Simulation summary

Compound & Space group & Case & Theory & Near-Fermi-level density of states (DOS, window half-width ≈ 0.2 eV) [states/eV per atom] \\
\hline
PtZn8 & I4/mmm & fixed PtPd8 cell & WC & 0.298 \\
Hf3Sc2In3 & Immm & - & SOGGA & 0.753 \\